First-principles data

We ran r2SCAN meta-GGA on Ca3 N1 Sb1 (space group Pm-3m, No. 221) (at 300 K) and found that its lattice thermal conductivity is 6.6 W/(m K), its isotopically pure lattice thermal conductivity is 6.7 W/(m K), its lattice thermal conductivity in 100 nm grains is 4.9 W/(m K), its lattice thermal diffusivity is 4.0 mm²/s, its isochoric heat capacity is 1.65 MJ/(m³ K) and its heat capacity weighted anharmonic linewidth percent of frequency is 1.7. We ran r2SCAN meta-GGA on rhombohedral BiAlO3 (remark: signs depend on the cell's orientation) and found that its second-harmonic coefficient (d31) is -9.07 pm/V, its second-harmonic coefficient (d22) is -5.57 pm/V and its second-harmonic coefficient (d33) is -2.09 pm/V. When n-type carriers in Nb2 O7 Sr2 (space group C2/m, No. 12) is calculated with r2SCAN with spin–orbit coupling, the Seebeck coefficient at 300 K (doping 1e+18 per cm³) is -740 μV/K, the Seebeck coefficient at 300 K (doping 1e+19 per cm³) is -541 μV/K, the Seebeck coefficient at 300 K (doping 1e+20 per cm³) is -342 μV/K and the Seebeck coefficient at 300 K (doping 1e+21 per cm³) is -139 μV/K. When Ca3 Pd1 (space group Pnma, No. 62) is calculated with r2SCAN meta-GGA, the highest phonon frequency is 209 cm-1, the mean phonon frequency is 120 cm-1, the Debye temperature of the mean phonon frequency is 230 K, the widest phonon gap is 0 cm-1, the zero point energy is 22.3 meV/atom and the isochoric specific heat at 298 K is 0.426 J/(g K). We ran r2SCAN meta-GGA on B3 Ba4 N6 Na1 (space group Im-3m, No. 229) and found that its rms displacement along one axis at 0 K (Na) is 0.068 Å, its rms displacement along one axis at 0 K (Ba) is 0.041 Å, its rms displacement along one axis at 0 K (B) is 0.062 Å and its rms displacement along one axis at 0 K (N) is 0.069 Å. We ran r2SCAN and r2SCAN+rVV10 on AgInGeS4 (space group I-4) (remark: signs depend on the cell's orientation) and found that its Pockels coefficient (r41) is 4.80 pm/V, its Pockels coefficient (r63) is 3.14 pm/V, its Pockels coefficient (r51) is -1.96 pm/V and its Pockels coefficient (r13) is -1.79 pm/V. When BaCo3O6 (space group C2/m) is calculated with r2SCAN+U and PBEsol+U, the highest polar longitudinal frequency is 677 cm-1. When As1 Be1 P1 Si1 (space group Cc, No. 9) (at 300 K) is calculated with r2SCAN meta-GGA, the cubic forces at classical thermal displacements percent of harmonic is 14, the four phonon percent of heat carrying phonons scattering is 5 and the tunnelling percent of conductivity is 0.00. We ran r2SCAN with spin–orbit coupling on n-type carriers in colquiriite-type LiCaGaF6 and found that its Seebeck coefficient at 900 K (doping 1e+18 per cm³) is -575 μV/K, its Seebeck coefficient at 900 K (doping 1e+19 per cm³) is -378 μV/K and its Seebeck coefficient at 900 K (doping 1e+20 per cm³) is -192 μV/K. When Cd4 S3 Se1 (space group Pmn21, No. 31) is calculated with r2SCAN+rVV10 and r2SCAN (remark: signs depend on the cell's orientation), the piezoelectric stress coefficient (e15) is 0.20 C/m², the piezoelectric stress coefficient (e24) is 0.20 C/m², the piezoelectric stress coefficient (e31) is 0.24 C/m², the piezoelectric stress coefficient (e32) is 0.25 C/m² and the piezoelectric stress coefficient (e33) is -0.45 C/m². When n-type carriers in F6 Ga1 In1 Mg1 (space group P312, No. 149) is calculated with r2SCAN with spin–orbit coupling, the Seebeck coefficient at 600 K (doping 1e+18 per cm³) is -678 μV/K, the Seebeck coefficient at 600 K (doping 1e+19 per cm³) is -480 μV/K, the Seebeck coefficient at 600 K (doping 1e+20 per cm³) is -285 μV/K and the Seebeck coefficient at 600 K (doping 1e+21 per cm³) is -112 μV/K. We ran HSE06 with spin–orbit coupling on valence-band holes in Ba1 Sn2 (space group P-3m1, No. 164) and found that its Seebeck coefficient at 600 K (doping 1e+18 per cm³) is 31 μV/K, its Seebeck coefficient at 600 K (doping 1e+19 per cm³) is 43 μV/K and its Seebeck coefficient at 600 K (doping 1e+20 per cm³) is 70 μV/K. When C8H18Cl4Si2 (space group P-1) is calculated with r2SCAN+rVV10, the isochoric specific heat at 298 K is 1.06 J/(g K). When Ru3IrO8 (space group Immm) (at 300 K) is calculated with r2SCAN meta-GGA, the frequency below which heat is carried (50%) is 91 cm-1 and the frequency below which heat is carried (90%) is 211 cm-1. When electrons in YPtSb (space group F-43m) is calculated with r2SCAN with spin–orbit coupling (remark: The undoped crystal's own electrons and holes change the coefficient by 10 μV/K or more up to 10¹⁸ per cm³ at 600 K and up to 10¹⁹ at 900 K, and the second set's often at heavier doping and lower temperature too. Those values, of which some even have their sign reversed, hang on the gap, and on giving electrons and holes the same relaxation time. HSE06 gives these bands a gap of 0.58 eV), the Seebeck coefficient at 900 K (doping 1e+18 per cm³) is 23 μV/K, the Seebeck coefficient at 900 K (doping 1e+19 per cm³) is -204 μV/K, the Seebeck coefficient at 900 K (doping 1e+20 per cm³) is -316 μV/K and the Seebeck coefficient at 900 K (doping 1e+21 per cm³) is -172 μV/K. When alpha-GeSe (space group Pnma, No. 62) (at 300 K) is calculated with r2SCAN+rVV10, the frequency below which heat is carried (50%) is 50 cm-1 and the frequency below which heat is carried (90%) is 100 cm-1.